AgAl (space group R-3m), (10-11) surface, 5.1 Å film / GGA-PBE / ⟨d_NN⟩: 2.675 Å / slab thickness between the outermost nuclei: 4.002 Å / shortest interatomic distance: 2.656 Å
Sn3GeTe3SSe4, sheet / GGA-PBEsol / ⟨d_NN⟩: 2.660 Å / thickness between the outermost atoms: 3.530 Å / average distance from S to its 3 nearest neighbors: 2.543 Å / average distance from Te to its 3 nearest neighbors: 2.915 Å
h-magnesium monoxide(10-10) surface (space group P63/mmc, No. 194), 9.1 Å film / GGA-PBEsol / ⟨d_NN⟩: 1.988 Å / slab thickness between the outermost nuclei: 7.010 Å / shortest interatomic distance: 1.966 Å
hexagonal TaInS2(11-20) surface (space group P-6m2, No. 187), 8.2 Å film / GGA-PBEsol / ⟨d_NN⟩: 2.511 Å / slab thickness between the outermost nuclei: 6.901 Å / shortest interatomic distance: 2.334 Å
MnPtTe2 (space group P-3m1), (10-10) surface, 7.4 Å film / GGA-PBE / ⟨d_NN⟩: 2.694 Å / slab thickness between the outermost nuclei: 6.907 Å / shortest interatomic distance: 2.670 Å
B1 lanthanum monoselenide(001) surface, 15.3 Å film / GGA-PBE / ⟨d_NN⟩: 2.998 Å / slab thickness between the outermost nuclei: 12.56 Å / shortest interatomic distance: 2.919 Å
palladium, (311)-oriented film, about 10 Å thick, with Fe for the outermost Pd / GGA-PBEsol / ⟨d_NN⟩: 2.587 Å / thickness between the outermost atoms: 8.771 Å / nearest-neighbour distance from a substitution site to the rest of the slab: 2.491 Å
orthorhombic NbMoSe4 (space group Pmmn, No. 59), free-standing 2D crystal, 1 layer / PBE+D3(BJ) / ⟨d_NN⟩: 2.555 Å / thickness between the outermost atoms: 3.386 Å / lattice parameter along the a axis: 3.364 Å / unit-cell edge length b: 5.830 Å
hexagonal chromium(III) nitride(11-20) surface (space group P-6m2, No. 187), 6.7 Å film / GGA-PBE / ⟨d_NN⟩: 1.954 Å / slab thickness between the outermost nuclei: 5.293 Å / shortest interatomic distance: 1.886 Å
trigonal Zn2NCl (space group P3m1, No. 156), free-standing 2D crystal, 3 layers / PBE+D3(BJ) / ⟨d_NN⟩: 2.054 Å / thickness between the outermost atoms: 16.51 Å / mean interlayer d-spacing: 6.493 Å
tetragonal CoPdGe(100) surface (space group P4/nmm, No. 129), 7.1 Å film / GGA-PBEsol / ⟨d_NN⟩: 2.400 Å / slab thickness between the outermost nuclei: 5.611 Å / shortest interatomic distance: 2.348 Å
orthorhombic Hf2CSi(100) surface (space group Pmn21, No. 31), 9.6 Å film / GGA-PBEsol / ⟨d_NN⟩: 2.267 Å / slab thickness between the outermost nuclei: 9.056 Å / shortest interatomic distance: 2.064 Å